Calculated properties

r²SCAN molecular dynamics gives the recoil ejection of F from the surface of initially bare diamond(100), with symmetric dimers (2×1), then modified (added F: 2.0 per nm²) (one trajectory with 5.804 eV imparted along the outward normal to the topmost atom, F, held to the surface by 1 F-C bond, 1.01 nm² surface cell at 0 K) an E_⊥(F) at t = 7.44 fs of 4.03 eV, an E_⊥(F) at t = 17.06 fs of 2.09 eV, an E_⊥(F) at t = 30.3 fs of 1.18 eV and an E_⊥(F) at t = 45.85 fs of 0.86 eV.